Calculated properties

| Formula | Symmetry | Case | Method | Remark | Result |
|---|---|---|---|---|---|
| aqueous oxidation of the Si-H bond of Si-H at a corner of a ten-atom cage cut from silicon and capped with H, as on a (111) face (a cluster model of silicon) by H2O2 with NH3 | - | 3 additional explicit water molecules, 1 M preassociated etchant, stepwise oxidation | ωB97M-V/SMD//B3LYP-D4 | this method missed its lab check; the change with temperature is unreliable; probably too high, as this functional overestimates saddles with a long O-O bond | ΔG‡ at 80 °C (maximum rise in G from the reactants or any prior minimum) 128.3 kJ mol⁻¹; log10 k (Eyring, per bond, k in s⁻¹, 80 °C, 1 M preassociated etchant) -6.1 |
| RhSi | Pnma | dissolved Ni, element-rich limits at μi = μi(pure element) or where a vacancy formation energy reaches zero, other compounds neglected | PBEsol on r²SCAN geometries | not checked against measurements | activation energy for interstitial diffusion at equilibrium under Rh-rich conditions, referenced to the most stable site 2.20 eV; activation energy for interstitial diffusion at equilibrium under Si-rich conditions, referenced to the most stable site 3.97 eV |
| aqueous cleavage of the Si-C bond of SiF₃-CH₂F (a cluster model of a low-k film, as made or after a plasma) by water | - | associative route in pure H₂O, 3 explicit waters in addition to the reactants | ωB97M-V/SMD//B3LYP-D4 | this method missed its lab check | E_elec(RC) rel. to isolated reactants -19.1 kJ mol⁻¹; electronic energy ΔE of transition state 1 (hydrogen transfer and Si–O bond formation) referenced to the free reactants -0.8 kJ mol⁻¹; electronic energy of the adduct intermediate relative to the separated reactants -54.7 kJ mol⁻¹; electronic energy of the second transition state (Si–C bond breaking with hydrogen transfer) with respect to the isolated reactants 86.5 kJ mol⁻¹; electronic energy of the post-reaction complex with respect to the separated reactants -146.2 kJ mol⁻¹ |
| single H trapped at an O vacancy in amorphous In–Y–O with an In:Y cation ratio of 5:1 | - | - | HSE06 (relaxed in HSE06) | a learned potential made the glass; not checked against measurements; in r2SCAN it would probably ionise first at some sites | σ of the lowest single-hop energy barrier over sites, metal-bound H → hydroxyl, charge +1 0.38 eV; standard deviation of the easiest single hop's barrier height over sites, for H hopping from metal to metal in charge state +1 0.73 eV |
| product-side complex on the gas-phase ligand-exchange pathway from Ta(CH₃O)₅ + Si₂H₆ to TaH(CH₃O)₄ + CH₃OSiH₂SiH₃ | - | total electron spin 0 | ωB97X-D3(BJ) | - | Si–O separation for the bond created by the reaction 1.70 Å; Si-O Mayer bond order (bond formed by the reaction) 0.90 |
| CH₃OH(ads) on N(CH₃)₂-precovered Mo(110) with a N(CH₃)₂ areal density of 4.5 × 10^14 cm⁻² | - | slab area 1.12 × 10⁻¹⁴ cm² per cell | r²SCAN+rVV10//rev-vdW-DF2 | the same calculation in rev-vdW-DF2 missed its lab check on clean surfaces | adsorption energy ΔE_ads (exothermic negative) -0.37 eV |
| surface reaction HCOOH* → COOH* + H* over Ir(111) at a Me-amd coverage of 2.5 per nm² | - | 1.61 nm² cell, Me-amd: N,N'-dimethylacetamidinate | optB88-vdW//rev-vdW-DF2 | the same calculation in rev-vdW-DF2 missed its lab check on clean surfaces' barriers; any barrier to entering the layer is left out | apparent activation energy relative to the gas-phase reactant -0.20 eV |
| B-Nb₂O₅ | - | beryllium replacing niobium (Be(Nb)) | DFT-r2SCAN | - | number of unpaired electrons in the +3 charge state 0.0; number of unpaired electrons in the +2 charge state 1; number of unpaired electrons in the +1 charge state 0.0; number of unpaired electrons in the 0 charge state 1; number of unpaired electrons in the -1 charge state 0.0; number of unpaired electrons in the -3 charge state 0.0 |
| gaseous TaCl(NMe2) | - | name: chloro(dimethylamido)tantalum | G0W0@ωB97X-D3(BJ)//ωB97X-D3(BJ) | not checked against measurements; a ground state's spin is unsure; spin-contaminated | binding energy of occupied level 1 counted down from the HOMO, degenerate levels counted once 6.5 eV; binding energy of occupied level 2 counted down from the HOMO, degenerate levels counted once 7.1 eV; binding energy of occupied level 3 counted down from the HOMO, degenerate levels counted once 9.6 eV; binding energy of occupied level 4 counted down from the HOMO, degenerate levels counted once 11.5 eV; binding energy of occupied level 5 counted down from the HOMO, degenerate levels counted once 11.8 eV; binding energy of occupied level 6 counted down from the HOMO, degenerate levels counted once 12.2 eV |
| (001) slab of Hf₀.₅Zr₀.₅O₂ in the monoclinic P21/c phase between shorted Rh(110) capacitor plates | - | 8 cation planes thick, ordered alloy, clamped to the polar phase's lattice, twofold axis a along the polar phase's long axis, fcc Rh strained to fit the film, abrupt single-domain model, at the narrower of its two interfaces | r²SCAN+rVV10 | not checked against measurements | areal density of O(film)–Rh(electrode) contacts 8.8 per nm²; min. contact length (film O to electrode Rh) 1.97 Å; interatomic distance averaged over O(film)···Rh(electrode) contacts 2.12 Å; areal density of Hf(film)–Rh(electrode) contacts 11.4 per nm²; min. contact length (film Hf to electrode Rh) 2.79 Å; interatomic distance averaged over Hf(film)···Rh(electrode) contacts 3.19 Å |
| diamond-cubic Ge | Fd3̄m | substitutional carbon next to substitutional tin (C(Ge)–Sn(Ge)), experimental lattice constants, q = 0, C_3v point group | RPBE | - | mean C–Ge distance over 3 neighbors of the defect C atom in a 64-site cell with one k-point 2.075 Å |
| bare, unpassivated (100) MgO | - | surface Mg atom (bonded to 5 O, and to C of the adsorbate; 0.2 Å above the adsorbate-free surface's top heavy atom) beside intact adsorbed hexafluorobutadiene, 0.71 nm⁻² coverage | r²SCAN ΔSCF on r²SCAN+rVV10 geometries | its lab check passed, but had no case like this; its calibration, in a metal, may not carry over; at best metastable, as a reacted form is lower | EB(Mg 2p3/2) (adsorbate-free surface E_vac = 0, calibrated to one experimental line) 53.88 eV |
| β-Ga₂O₃ | C2/m | palladium replacing gallium (Pd(Ga)), Ga site with 6 O ligands, mean bond length 2.00 Å, net spin moment 0 μB when the charge is +1 and 1 μB when it is 0 | DD-r²SCAN | the host also self-traps holes; such values missed their lab check | classical (Franck-Condon) emission energy for radiative hole capture at charge 0 1.60 eV; vertical optical ionization energy, hole to the valence band, initial charge state +1 4.19 eV |
| a-GaZnO (Ga:Zn = 1:2) | - | O atom (bonded to 1 Ga and 3 Zn; to 1 Ga and 2 Zn without the defect; 2.79 Å from the defect) at interstitial H (charge -1; as a hydroxyl; nearest metals Zn at 2.2 Å, Zn at 2.4 Å, Zn at 2.5 Å, Zn at 2.6 Å and Zn at 2.7 Å) | DFT-r2SCAN | not checked against measurements; a learned potential made the glass; metals trap two of the electrons, and in HSE06 such forms are almost never as stable as charge +1; includes a lasting rearrangement of the glass; without the cell's charged background, about 0.2 eV higher per unit of positive charge; with the core hole its sign may differ | initial-state chemical shift of the O 1s binding energy from its mean in the defect-free film 0.12 eV; O 1s binding energy shift in the initial-state approximation, relative to the same atom without the defect -0.08 eV |
| splitting of chemisorbed CH₃CH₂CH₂ into adsorbed CH₃CHCH₂ and a hydrogen adatom on Al-terminated Ni₂Al₃(101̄1) | - | - | RPBE//rev-vdW-DF2 | not checked against measurements | surface reaction energy ΔE, each adsorbate in its own cell -0.07 eV |
| α-cristobalite SiO2(101) with 4.9 single silanols per nm² | - | band of the torsion of OH bonded to Si (2 modes per cell) at the reacting site after the step O-H* + MoCl5 → O-MoCl4* + HCl, 1.6 nm² cell | rev-vdW-DF2 | such values missed their lab check in r2SCAN+rVV10; the product may have lower forms; less sure, as it couples to atoms that were held | intensity-weighted ⟨ν̃_harm⟩ 483 1/cm |
| initially bare Rh(111), after adsorbing 4.0 S per nm² | - | reaction 1/2 S2(g) → S(surface), 0.75 nm² cell | r²SCAN+rVV10 | this method missed its lab check; r2SCAN+rVV10's magnetism here may be an artefact | mean differential reaction energy over the range from zero to this coverage -3.28 eV; mean differential reaction energy over the coverage step from 1.3 per nm² to this coverage -3.26 eV |
| amorphous In-Zn oxide (In:Zn = 2:1) | - | Zn atom (bonded to 4 O; 3.67 Å from the defect) at an O vacancy holding one H (charge -1; as H on metal; the missing O was bonded to 2 In and 2 Zn; nearest metals Zn at 1.8 Å, In at 1.8 Å, Zn at 2.3 Å, In at 2.3 Å and Zn at 3.3 Å) | HSE06 on r²SCAN geometries | such values missed their lab check; a learned potential made the glass; the structure isn't a minimum in HSE06; it may ionize in a larger cell; metals trap two of the electrons, and in HSE06 such forms are almost never as stable as charge +1 | C_Q (e²qQ/h) of ⁶⁷Zn -21.1 MHz |
| N on Si's site with added H near the interface of nitrided SiO2 on Si(001) | - | 7.6 Å from interface 1 on the Si side | DFT-HSE06 | one site in one model; the passivant doesn't stay bonded at the defect | net spin moment of the cell at charge 0 0.00 μ_B |
| 4H-SiC | - | carbon self-interstitial next to an interstitial oxygen atom (Cᵢ–Oᵢ), total spin moment of 0 μB in the +2 charge state and 1 μB in the +1 charge state | DD-r²SCAN | such values missed their lab check | vertical photoluminescence energy for electron capture at charge +2 1.85 eV; vertical optical transition energy for electron ionization at q = +1 2.74 eV; classical (Franck-Condon) emission energy for radiative hole capture at charge +1 0.76 eV; vertical optical ionization energy, hole to the valence band, initial charge state +2 1.65 eV |
| rupture of the Si–N linkage upon OH⁻ attack on SiF₃–NHSiH₃ (a molecular model of silicon nitride) in aqueous media | - | no further explicit solvent waters, etchant at 1 M, associative pathway | ωB97M-V/SMD//B3LYP-D4 | this method missed its lab check; with so few waters the separated reactants lie too high, so the etchant seems too reactive | E_elec(RC) rel. to isolated reactants -75.9 kJ mol⁻¹; electronic energy ΔE of transition state 1 (hydrogen transfer and Si–O bond formation) referenced to the free reactants -23.3 kJ mol⁻¹; electronic energy of the adduct intermediate relative to the separated reactants -178.3 kJ mol⁻¹; electronic energy of the second transition state (Si–N bond breaking with hydrogen transfer) with respect to the isolated reactants -47.3 kJ mol⁻¹; electronic energy of the post-reaction complex with respect to the separated reactants -138.9 kJ mol⁻¹ |
| a-InZnO (In:Zn = 1:1) | - | O atom (bonded to 1 In and 3 Zn at 1.91 to 2.19 Å), defect-free, melt-quenched sample 7 | LAK on r²SCAN geometries | such values missed their lab check; a learned potential made the glass | ¹⁷O NMR quadrupolar coupling parameter C_Q -2.59 MHz |
| zinc-blende BN | - | interstitial hydrogen atom (Hᵢ), 0 charge state, C_3v configuration | RPBE at r²SCAN's lattice | - | bond length r(H–N) at the defect centre (96-site cell, one-point Brillouin-zone sampling) 1.043 Å; H···N distance from the defect's H to the nearest acceptor it faces (96-site supercell, single k-point) 2.051 Å |
| amorphous multicomponent oxide with In, Ga and Zn cations in a mole ratio of 2:1:3 | - | O atom (neighbours Zn at 1.98 Å (which has 4 O), Zn at 2.00 Å (5 O), Zn at 2.08 Å (4 O), In at 2.18 Å (5 O); 2.71 Å from the defect) at an O vacancy (charge +2; the missing O was bonded to 2 In and 1 Zn; nearest metals Zn at 2.3 Å, In at 2.3 Å, In at 2.8 Å, In at 3.1 Å and In at 3.2 Å), broadening of 1 eV, energy axis shifted so the ZnO peak matches experiment | LAK with a full core hole on r²SCAN geometries | not checked against measurements; a learned potential made the glass | oxygen K-edge photoabsorption cross section at peak 1 of 3 0.94 Mb; σ_peak (O K-edge, 2nd of 3 peaks) 0.61 Mb; O K-edge XANES peak cross-section (peak 3 of 3) 0.48 Mb |